{"compound": "Ti4Mo3Al9", "space_group": "P4/mmm", "system": "W substituting for Ti (site 2 of 3), 1 in 8", "method": "DFT (PBEsol)", "substitution energy [eV]": 1.04}
{"compound": "Nb3S", "space_group": "C2", "system": "selenium substitutional on sulfur (SeS), site fraction 1/8", "method": "DFT (PBEsol)", "substitution energy [eV]": 1.05}
{"compound": "TiSi2", "space_group": "P3212", "system": "arsenic substitutional on titanium (AsTi), site fraction 1/9", "method": "r2SCAN meta-GGA", "substitution energy [eV]": 4.27}
{"compound": "rock-salt ScN", "system": "yttrium substitutional on scandium (YSc), site fraction 1/27", "method": "HSE06 hybrid DFT", "substitution energy [eV]": 1.10}
{"compound": "Fr2AgAsBr6", "space_group": "Fm-3m", "system": "cesium substitutional on francium (CsFr), site fraction 1/8", "method": "MS-PBEl", "remark": "doubtful: it includes the strain energy of another functional's geometry", "substitution energy [eV]": -0.14}
{"compound": "TiPt9Pd2", "space_group": "P4/mmm", "system": "silver substitutional on palladium (AgPd), site fraction 1/4", "method": "r2SCAN meta-GGA", "substitution energy [eV]": 0.15}
{"compound": "Ca3Cu3Zn8", "space_group": "C2/m", "system": "magnesium substitutional on zinc (MgZn) (5-fold site), site fraction 1/16", "method": "HSE06 hybrid DFT", "substitution energy [eV]": 0.29}
{"compound": "Ti2IrGe2", "space_group": "C2/m", "system": "Sb substituting for Ge (4-fold site), 1 in 12", "method": "PET-OMAD-S (machine-learned potential)", "substitution energy [eV]": 1.20}